We ran transition-state theory on r2SCAN+rVV10 on an isolated F adatom on Pt(111) (remark: this method missed its lab check on barriers; the program warned about an electronic state) and found that its rate per path of hopping in the easiest direction (25 °C) is 4.9e+09 s⁻¹, its rate per path of hopping in the easiest direction (100 °C) is 1.8e+10 s⁻¹ and its rate per path of hopping in the easiest direction (250 °C) is 7.9e+10 s⁻¹. We ran r2SCAN ΔSCF on r2SCAN+rVV10 geometries on an N atom (in C6H18HfN3; bonded to 2 C and Hf; one of 3 alike) of the adsorbed product of the step N-H* + Hf(NMe2)4 → N-Hf(NMe2)3* + HNMe2 on GaN(10-10) fully covered with Ga-NH$_{2}$ and N-H groups (one NH$_{2}$ per top Ga, one H per top N) (adsorption density 1.01 nm⁻²) (remark: not checked against measurements; the product may have lower forms) and found that its core-level N 1s binding-energy shift (relative to N bonded to 2 C and Hf in gaseous Hf(NMe2)4) is -1.53 eV, its initial-state part of the N 1s shift (relative to N bonded to 2 C and Hf in gaseous Hf(NMe2)4) is -0.52 eV and its final-state (screening) part of the N 1s shift (relative to N bonded to 2 C and Hf in gaseous Hf(NMe2)4) is -1.01 eV. We ran r2SCAN+rVV10 on the etch step (*O)3Si(OH) + HF(g) → (*O)2SiF(OH) + *OH (HF breaking the Si-O back bond) on α-quartz SiO$_{2}$ (10-10) slab, vicinal silanol coverage 7.6 nm⁻² (1.31 nm² surface cell) (remark: charges from the smooth valence density) and found that its total Bader charge of the atoms that came from the gas (at the transition state) is -0.12 e and its total Bader charge of the atoms that came from the gas (with the products adsorbed) is -0.18 e. We ran r2SCAN meta-GGA on polar orthorhombic (Pca21) ZrO2 with La on 6.25% of the cation sites, compensating vacancies on 1.56% of the O sites and uncompensated vacancies on 3.12% of the O sites (stress-free, one quasi-random Zr30La2O61 cell, uniform polarization reversal with the polar and spacer layers swapping roles) (remark: not checked against measurements; an electronic state is unsure) and found that its energy of the reversed state relative to the start, with the dopants left in place is 25.6 meV per formula unit. We ran r2SCAN meta-GGA on Ni at the coincidence interface of Cu(111) with N-terminated wurtzite AlN(000-1) (substituting for Cu 3.0 Å from the interface plane, one solute atom per 0.72 nm², matched at 13:9 surface cells, rotated by 13.9°, AlN strained by -2.2% and -2.2%) (remark: not checked against measurements; an idealized interface, with no sites tried inside the AlN; the cell's two interfaces act on each other across the thin layer) and found that its segregation energy from a substitutional site in bulk Cu (negative if bound) is 0.06 eV. We ran rev-vdW-DF2 on r2SCAN+rVV10 geometries on one H2 molecule in amorphous As2Se3 (at one cell's bottleneck, centred 1.98 Å from the nearest atom of the undisturbed glass, closest contact H to Se 2.56 Å) (remark: not checked against measurements; a learned potential made the glass) and found that its barrier to permeation (highest point of the easiest path through the glass, relative to the free gas) is 0.50 eV and its barrier to diffusion (highest point of the easiest path through the glass, relative to the lowest site) is 0.53 eV. When an O atom (bonded to 1 In and 3 Zn; 2.50 Å from the defect) at an O vacancy holding one H (charge -1; as H on metal; the missing O was bonded to 3 In; nearest metals In at 1.7 Å, In at 1.7 Å, In at 2.2 Å, Zn at 3.1 Å and Zn at 3.3 Å) in underdense amorphous InGaZnO$_{4}$ of density 4.75 g/cm³ is calculated with r2SCAN meta-GGA (remark: such values missed their lab check; a learned potential made the glass; it may ionize in a larger cell; metals trap two of the electrons, and in HSE06 such forms are almost never as stable as charge +1), the quadrupole coupling C_Q of ¹⁷O is 2.55 MHz and the field-gradient asymmetry η is 0.77. We ran optB88-vdW//rev-vdW-DF2 on the reaction of Mo(C$_{6}$H$_{6}$)$_{2}$(g) with 2 SiH$_{3}$CH$_{3}$(g) to give MoSi$_{2}$(s), 2 C$_{6}$H$_{6}$(g), C$_{2}$H$_{4}$(g) and 4 H$_{2}$(g) (remark: this method missed its lab check, putting depositions too far uphill) and found that its electronic reaction energy is -1.12 eV, its reaction free energy with each gas at 1 bar (200 °C) is -3.63 eV, its reaction free energy with each gas at 1 bar (300 °C) is -4.09 eV and its reaction free energy with each gas at 1 bar (400 °C) is -4.55 eV.